First-principles data

Formula	Space group	System	Method	Calculated gap between filled and empty levels [eV]
SbTaO4	Pnna	N substituting for O (2-fold site), 3.12% N	SOGGA	0.519